Simulation summary

Crystal; Symmetry; System; Method; net cell magnetic moment change ΔM for one added Ga atom [Bohr magnetons]
monoclinic Ti3NbC (titanium niobium carbide); C2/m, monoclinic; Ga in an interstitial position (Ga_i); r2SCAN; 0.00
orthorhombic Ni-Pt compound Ni7Pt3; Pmm2, orthorhombic; Ga in an interstitial position (Ga_i); r2SCAN; -0.57